{"compound": "PdAs2", "space_group": "Pa-3", "method": "r²SCAN", "spectral position of the reflectivity minimum [nm]": 740, "R at the reflectance dip [%]": 55}
{"compound": "YAg3F6", "space_group": "R-3c", "method": "r²SCAN shifted to the HSE06 gap", "index of refraction at 589 nm for light polarized perpendicular to the c-axis": 1.66, "c-axis refractive index at 589 nm": 1.71}